Calculated properties

SCAN+rVV10 predicts that triclinic ZnCdBi<sub>8</sub> intermetallic (space group P-1, no. 2) has a computed band gap of 0.00 eV.